First-principles data

compound	space group	system	theory	remark	static dielectric constant	lab value
SnCaNa2STe3	Cm	(100)-plane biaxial strain: +2%	r2SCAN	-	7	-
AlLuSi2O7	C2	-	r²SCAN+D3(BJ)-ATM	-	10	-
ordered LiMgIn0.5Ga0.5O3	C2	-	PBEsol	-	16	-
ordered In0.2Sc0.2Ga0.2Al0.4N	Cm	-	PBEsol	-	11	-
chalcopyrite AlAgTe2	-	-1.6% axial strain in the [110] direction	PBEsol	doubtful	11	-
SrAs2Sc2O7	R32	-	r2SCAN	-	7	-
ScHfTaO6	P42nm	-	r2SCAN	-	31	-
ordered CaSe0.75Te0.25	I4/mmm	-	PBEsol	-	13	-
Al2SrB2O7	R32	-	r2SCAN	-	5	-
ordered YSc0.5In0.5N2	Cmmm	-	PBEsol	doubtful	95	-
zinc-blende BeTe	-	-	PBEsol	-	9	-
γ-TaNO	-	(100)-plane biaxial strain: +2.4%	PBEsol	-	46	-
ordered Rb0.5K0.5NaSe0.75S0.25	I4mm	-	PBEsol	-	10	-
potassium lanthanum telluride (KLaTe2)	R-3m	-	PBEsol	-	13	-
ordered Al2CS0.5Se0.5	I-4	-	r2SCAN	-	10	-
CaMgSe2	Cmcm	-	LDA	-	20	-
rubidium rhodium fluoride (Rb3RhF6)	R-3	-	r2SCAN	-	6	-
CuLaOS	P4/nmm	pressurized to 5 GPa	PBEsol	-	18	-
Bi2TlO4F	C2/m	on the lattice of Bi2InO4F	r²SCAN+D3(BJ)	-	33	-
GaBa2O3Cl	P4/nmm	-	r2SCAN	-	17	-
barium calcium tungsten oxide (Ba2CaWO6)	Fm-3m	-	PBEsol	-	43	-
gamma-Si3N4	-	applied [001]–[110] shear of +5.4%	PBEsol	-	13	unstrained Si3N4 (phase not stated): static permittivity = 7 (298 K)
rhombohedral TiBaO3	-	-	r2SCAN	doubtful: two programs disagree under PBEsol	38	static permittivity = 500 (trigonal, 173 to 203 K, approximate, below 1e8 Hz)
Ca2MgS3	Cc	on the lattice of Ca2MgSe3	PBEsol	-	8	-